{"compound": "Hf4Sn2B2C", "space_group": "R-3m, #166", "method": "r2SCAN", "intrinsic (phonon-limited) resistivity along the easy transport direction at 300 K [uOhm cm]": 13.60, "maximum-to-minimum directional resistivity ratio": 1.99, "phonon-limited resistivity at 77 K from the Ziman formula (r2SCAN) [uOhm cm]": 2.45, "temperature coefficient of the phonon-limited resistivity at 300 K in r2SCAN [% per K]": 0.389, "Drude mean free time of electrons at 300 K from the r2SCAN functional [fs]": 12.2, "r2SCAN plasma frequency [eV]": 4.96}
{"compound": "LuScIr2", "space_group": "Fm-3m", "method": "PBEsol", "intrinsic (phonon-limited) resistivity along the easy transport direction at 300 K [uOhm cm]": 4.20, "maximum-to-minimum directional resistivity ratio": 1.00, "resistivity due to phonon scattering at 77 K, calculated with Ziman's formula [uOhm cm]": 0.78, "phonon-limited (1/ρ)(dρ/dT) at T = 300 K [% per K]": 0.356, "Drude scattering time τ at 300 K [fs]": 76.3, "PBEsol plasma energy [eV]": 3.91}
{"compound": "tantalum niobium carbide (Ta3NbC4)", "space_group": "R-3m, #166", "method": "PBEsol", "intrinsic (phonon-limited) resistivity along the easy transport direction at 300 K [uOhm cm]": 17.08, "maximum-to-minimum directional resistivity ratio": 1.08, "ρ(300 K) for 8 nm × 8 nm wire [uOhm cm]": 26.4}
{"compound": "AlB2-type LuB2", "method": "PBEsol", "intrinsic (phonon-limited) resistivity along the easy transport direction at 300 K [uOhm cm]": 9.01, "maximum-to-minimum directional resistivity ratio": 1.13, "ρ(300 K) for 8 nm × 8 nm wire [uOhm cm]": 19.7}
{"compound": "L12 LuPd3", "method": "PBEsol", "intrinsic (phonon-limited) resistivity along the easy transport direction at 300 K [uOhm cm]": 10.29, "maximum-to-minimum directional resistivity ratio": 1.00, "resistivity due to phonon scattering at 77 K, calculated with Ziman's formula [uOhm cm]": 1.88, "phonon-limited (1/ρ)(dρ/dT) at T = 300 K [% per K]": 0.35, "Drude scattering time τ at 300 K [fs]": 19.9, "PBEsol plasma energy [eV]": 4.88}
{"compound": "barium cerium nickel phosphide (BaCeNi2P2)", "space_group": "P-3m1, #164", "method": "PBEsol", "intrinsic (phonon-limited) resistivity along the easy transport direction at 300 K [uOhm cm]": 46.29, "maximum-to-minimum directional resistivity ratio": 1.50, "resistivity due to phonon scattering at 77 K, calculated with Ziman's formula [uOhm cm]": 7.96, "phonon-limited (1/ρ)(dρ/dT) at T = 300 K [% per K]": 0.37, "Drude scattering time τ at 300 K [fs]": 24.3, "PBEsol plasma energy [eV]": 1.97}
{"compound": "calcium yttrium sulfide (CaYS2)", "space_group": "R-3m, #166", "method": "PBEsol", "intrinsic (phonon-limited) resistivity along the easy transport direction at 300 K [uOhm cm]": 17.92, "maximum-to-minimum directional resistivity ratio": 1.38, "ρ(300 K) for 8 nm × 8 nm wire [uOhm cm]": 36.1}
{"compound": "Heusler ScNi2Ga", "method": "PBEsol", "intrinsic (phonon-limited) resistivity along the easy transport direction at 300 K [uOhm cm]": 18.86, "maximum-to-minimum directional resistivity ratio": 1.00, "resistivity due to phonon scattering at 77 K, calculated with Ziman's formula [uOhm cm]": 3.56, "phonon-limited (1/ρ)(dρ/dT) at T = 300 K [% per K]": 0.35, "Drude scattering time τ at 300 K [fs]": 9.1, "PBEsol plasma energy [eV]": 5.35}
{"compound": "RhB", "space_group": "P63/mmc", "method": "PBEsol", "intrinsic (phonon-limited) resistivity along the easy transport direction at 300 K [uOhm cm]": 5.74, "maximum-to-minimum directional resistivity ratio": 1.53, "resistivity due to phonon scattering at 77 K, calculated with Ziman's formula [uOhm cm]": 0.88, "phonon-limited (1/ρ)(dρ/dT) at T = 300 K [% per K]": 0.41, "Drude scattering time τ at 300 K [fs]": 28.4, "PBEsol plasma energy [eV]": 4.81}
{"compound": "cobalt platinum nitride (Co3PtN)", "space_group": "Pm-3m, #221", "method": "PBEsol", "intrinsic (phonon-limited) resistivity along the easy transport direction at 300 K [uOhm cm]": 20.08, "average phonon-limited current spin polarization [%]": 41, "magnitude of the mean phonon-limited current spin polarization [%]": 41, "phonon-limited current spin polarization P, maximized over direction [%]": 41}
{"compound": "lanthanum magnesium phosphide (LaMg2P2)", "space_group": "P-3m1, #164", "method": "PBEsol", "intrinsic (phonon-limited) resistivity along the easy transport direction at 300 K [uOhm cm]": 23.48, "maximum-to-minimum directional resistivity ratio": 20.12, "resistivity due to phonon scattering at 77 K, calculated with Ziman's formula [uOhm cm]": 5.49, "phonon-limited (1/ρ)(dρ/dT) at T = 300 K [% per K]": 0.37, "Drude scattering time τ at 300 K [fs]": 11.6, "PBEsol plasma energy [eV]": 3.50}
{"compound": "HfSiS", "space_group": "P4/nmm", "method": "PBEsol", "intrinsic (phonon-limited) resistivity along the easy transport direction at 300 K [uOhm cm]": 11.45, "maximum-to-minimum directional resistivity ratio": 5.59, "resistivity due to phonon scattering at 77 K, calculated with Ziman's formula [uOhm cm]": 1.49, "phonon-limited (1/ρ)(dρ/dT) at T = 300 K [% per K]": 0.41, "Drude scattering time τ at 300 K [fs]": 31.1, "PBEsol plasma energy [eV]": 3.16}
{"compound": "intermetallic Ba2Bi", "space_group": "I4/mmm, #139", "method": "r2SCAN", "intrinsic (phonon-limited) resistivity along the easy transport direction at 300 K [uOhm cm]": 80.91, "maximum-to-minimum directional resistivity ratio": 12.58, "phonon-limited resistivity at 77 K from the Ziman formula (r2SCAN) [uOhm cm]": 27.80, "temperature coefficient of the phonon-limited resistivity at 300 K in r2SCAN [% per K]": 0.337, "Drude mean free time of electrons at 300 K from the r2SCAN functional [fs]": 13.1, "r2SCAN plasma frequency [eV]": 1.79}
{"compound": "intermetallic BaPt", "space_group": "P6_3/mmc, #194", "method": "r2SCAN", "intrinsic (phonon-limited) resistivity along the easy transport direction at 300 K [uOhm cm]": 25.85, "maximum-to-minimum directional resistivity ratio": 1.21, "phonon-limited resistivity at 77 K from the Ziman formula (r2SCAN) [uOhm cm]": 6.61, "temperature coefficient of the phonon-limited resistivity at 300 K in r2SCAN [% per K]": 0.339, "Drude mean free time of electrons at 300 K from the r2SCAN functional [fs]": 30.6, "r2SCAN plasma frequency [eV]": 2.34}
{"compound": "intermetallic Ca2AuPb", "space_group": "P4/mmm, #123", "method": "r2SCAN", "intrinsic (phonon-limited) resistivity along the easy transport direction at 300 K [uOhm cm]": 13.61, "maximum-to-minimum directional resistivity ratio": 2.49, "phonon-limited resistivity at 77 K from the Ziman formula (r2SCAN) [uOhm cm]": 3.90, "temperature coefficient of the phonon-limited resistivity at 300 K in r2SCAN [% per K]": 0.34, "Drude mean free time of electrons at 300 K from the r2SCAN functional [fs]": 8.3, "r2SCAN plasma frequency [eV]": 5.88}
{"compound": "Ti3B2C2", "space_group": "R-3m", "method": "PBEsol", "intrinsic (phonon-limited) resistivity along the easy transport direction at 300 K [uOhm cm]": 7.65, "maximum-to-minimum directional resistivity ratio": 1.07, "resistivity due to phonon scattering at 77 K, calculated with Ziman's formula [uOhm cm]": 0.22, "phonon-limited (1/ρ)(dρ/dT) at T = 300 K [% per K]": 0.57, "Drude scattering time τ at 300 K [fs]": 46.9, "PBEsol plasma energy [eV]": 3.62}